| Formula | Symmetry | Case | Functional | Result |
|---|---|---|---|---|
| monoclinic ordered MnSe₀.₅Te₀.₅ | P2/m | -1.5% uniaxial strain along [001] | PET-OMat-S (machine-learned potential) | strain energy E_s 1.244 meV per atom; uniaxial normal stress (compression negative) -1.246 GPa |
| orthorhombic Ba₂Sn | Pnma | +1.5% uniaxial strain along [001] | RPBE | strain energy E_s 0.916 meV per atom; uniaxial normal stress (compression negative) 0.417 GPa |
| orthorhombic Ba₂LaCu₃O₇ | - | +3% uniaxial strain along [001], other dimensions held | PET-OMAD-S (machine-learned potential) | strain energy E_s 5.126 meV per atom; uniaxial normal stress (compression negative) 3.834 GPa |
| ordered W₀.₅Mo₀.₅S₂ | - | two-dimensional (2D) nanosheet, -0.75% biaxial strain in its plane | GFN1-xTB (tight binding) | strain energy E_s 1.311 meV per atom; average in-plane stress σ_2D (+ tensile, − compressive) -0.949 N/m |
| orthorhombic VNbO₄ | Cmmm | -4.5% uniaxial strain along [100], other dimensions held | MACE-MPA-0 (machine-learned potential) | strain energy E_s 32.72 meV per atom; uniaxial normal stress (compression negative) -21.30 GPa |
| orthorhombic Ta₅V₃N₈ | Fmm2 | +2.25% shear strain between [001] and [100] | MACE-MPA-0 (machine-learned potential) | strain energy E_s 1.303 meV per atom; shear stress 1.829 GPa |
| kagome LuMn6Sn6 | P6/mmm | +2% biaxial strain in the (0001) plane, other dimensions held | MACE-MPA-0 (machine-learned potential) | strain energy E_s 6.955 meV per atom; mean in-plane stress (negative in compression) 2.882 GPa |
| w-BN | P6₃mc | -2.4% uniaxial strain along [11-20] | PET-OMAD-S (machine-learned potential) | strain energy E_s 9.201 meV per atom; uniaxial normal stress (compression negative) -21.32 GPa |